Computed values

Within AM05, intermetallic MnCo2 in Fd-3m, no. 227 is found to have a net magnetic moment μ of 2.28 Bohr magnetons per atom.
Within OFR2, TaNbFe2Ni4 in P4/mmm (1 + 1 superlattice) (remark: doubtful: it includes the strain energy of another functional's geometry) is found to have a formation energy of -0.20 eV atom⁻¹.
Ag4Si2TeSSe4 in Cm, no. 8 (SL with (m, n) = (1, 1)) was studied in SevenNet-0+D3(BJ) (machine-learned potential), where its formation energy equals -0.23 eV atom⁻¹.
intermetallic ScAgCuIn in F-43m, no. 216 was studied in PBEsol, where its formation energy equals -0.33 eV atom⁻¹.